Ag2CdGeSe4(102) surface (I-4, #82) by r2SCAN+rVV10 -> specific surface energy 0.50 J m-2
hexagonal perovskite BaNiO3 by DFT-HSE06 -> computed smallest direct gap 3.25 eV, computed Eg (with SOC) 3.24 eV
TlSbO3 (P-31c, #163) by the study of doping limits (r2SCAN+rVV10, against HSE06's band edges) -> p-type doping limit relative to the valence band maximum 0.30 eV, EC − EF at the n-type doping limit 0.27 eV
Cu3PSe4(110) surface (I-42m, #121) by r2SCAN+rVV10 (remark: may be polar) -> specific surface energy 0.50 J m-2
MgBe2Cl6 (Fdd2) by DFT-r2SCAN -> magnetic moment 0.00 μ_B/atom
Ag8Mg3PdSi4Se16 (P-4m2, #115), NM calculation by HSEsol -> computed bandgap 0.00 eV
beta-domeykite (Cu3As) (P63cm, #185), (10-11) face by DFT-r2SCAN (remark: perhaps lowered by a distortion) -> specific surface energy 0.70 J m-2
LaY5W4Sb2O24 (P2), (110) surface by DFT-PBEsol -> specific surface energy 0.84 J m-2
AlNb(P2O7)2 (P21) by DFT-r2SCAN -> mass per unit volume 2.92 g/cc, signed distance to the hull of all other phases (positive above) 29 meV per atom, E_coh 5.75 eV per atom
BiCuO2 (C2/c) by DFT-r2SCAN -> incompressibility 34 GPa
technetium germanide TcGe (P213, #198), (100) face by DFT-r2SCAN -> specific surface energy 1.94 J m-2
KNaLa2O4 (Pmma) by DFT-r2SCAN -> computed smallest direct gap 4.19 eV